Simulation summary

compound	space group	functional	electronic DOS in a window of about ±0.4 eV centered on the Fermi energy [states/eV per atom]
trigonal Al5InN3P3	P3m1, #156	DFT-PBEsol	0.087